Zr2IrP(0 0 1) slab in P2_1/m, 14.1 Å thick layer; r2SCAN+SOC; work function: 2.3 eV
Ti2Co2Cu(1 0 0) slab in P4/mbm, 13.3 Å thick layer; LDA; work function: 3.6 eV
YSc2PtGa3Ge2(0 1 0) slab in Amm2, 5.9 Å thick layer; r2SCAN+SOC (remark: doubtful); work function: 3.6 eV
hexagonal yttrium disilicide(10-11) slab, 7.8 Å thick layer; MS-PBEl; work function: 3.9 eV [experimental value: YSi2 (phase not stated): work function = 3.26 eV]
Ni2AuCu(1 1 0) slab in P4mm, 5.7 Å thick layer; WC; work function: 4.9 eV
ZrCoNiZn in F-43m, (110) surface, 4.2 Å film; HSE06; work function: 3.7 eV
IrSn4(0 1 0) slab in Ccce, 11.5 Å thick layer; r2SCAN; work function: 4.5 eV
WRu2Al in Fm-3m, (110) surface, 8.6 Å film; PBEsol; work function: 4.8 eV